Computed values

Crystal & Space group & Case & Theory & Remark & Result \\
\hline
MgSi₂O₅ & Cmcm & - & DFT (PBEsol) & - & conduction-band effective mass 0.46 m0 \\
B20 NiSi & P2₁3 & Zn-on-Si substitution (Zn(Si)), 1 of 16 replaced & DFT (LDA) & doubtful: it includes the strain energy of another functional's geometry & energy of substitution -0.89 eV \\
Mg₂Au₉Ag & P4/mmm & neutral interstitial Ag (Agᵢ), cell size N_atoms = 48 & DFT (LDA) & - & density of states within about 0.4 eV of the Fermi energy 0.287 states/eV per atom \\
V-phase Sc₂AlSi₂ & - & neutral B interstitial (Bᵢ), cell size N_atoms = 30 & rVV10 & - & density of states within about 0.4 eV of the Fermi energy 0.399 states/eV per atom \\
AgCoF₄ & Cmmm & Zn-on-Co substitution (Zn(Co)), 1 of 4 replaced & r2SCANh & not the ground state; doubtful & computed largest spacing between adjacent energy levels near the Fermi level 0.478 eV \\
Be₃Zn₃Si₅GeAs₁₂ & P1 & - & DFT (PBEsol) & - & hole effective mass mh* harmonically averaged over directions 0.201 m0; excess enthalpy over a mechanical mixture of C2 BeZnSi₂As₄ and C2 BeZnGe₂As₄ -0.189 meV per atom \\
Rh₂CuSi & P4/mmm & neutral Si-on-Cu antisite (Si(Cu)), cell size N_atoms = 32 & DFT (r2SCAN) & - & average outward breathing displacement of the defect's nearest neighbours -0.021 Å; displacement d_max of the most displaced host atom 0.139 Å \\
MnMoP2 & P63/mmc & neutral Mn-on-P antisite, 32-atom cell & hybrid DFT (HSE06) & doubtful: the result may owe much to the strain of another method's geometry & total spin magnetic moment of the cell 19.87 μB \\
ZrNiGe half-Heusler & - & - & DFT (PBEsol) & - & conduction-band effective mass 0.66 m0 \\
LaMn₂BSi₂ & P4/mmm & - & DFT (r2SCAN) & doubtful: the cells may be in different spin or electronic states, so their differences needn't come from the stated change & a 3.992 Å; lattice parameter c 5.504 Å \\
Ba6PtAs2 & P-1 & - & DFT (r2SCAN) & - & a 4.716 Å; lattice parameter b 9.623 Å; lattice parameter c 10.76 Å \\
Y8Sb3Te4S & R-3m & Mn substituting for Sb, 1 in 6 & MS0 & doubtful: it includes the strain energy of another functional's geometry & energy of substitution 3.83 eV \\
FeGe₂ & I4/mcm & Co-on-Ge substitution (Co(Ge)), 1 of 16 replaced & SevenNet-0 (machine-learned potential) & - & energy of substitution -0.06 eV \\
BaFeCoP₂(100) & I4̄m2 & d_slab = 7.4 Å & DFT (PBEsol) & - & average nearest-neighbour interatomic distance 2.364 Å; film thickness (nucleus to nucleus) 6.048 Å; minimum interatomic distance 2.111 Å \\
RhPdNiAl(110) & F4̄3m & d_slab = 6.3 Å & hybrid DFT (HSE06) & - & density of states within about 0.2 eV of the Fermi energy 0.198 states/eV per atom; spin polarization near the Fermi level 13.89 %; largest local magnetic moment (spin contribution) 1.349 μB \\
Ca₂MgO₃(010) & Immm & d_slab = 11.6 Å & HSE03 & - & computed minimum direct band gap 3.991 eV \\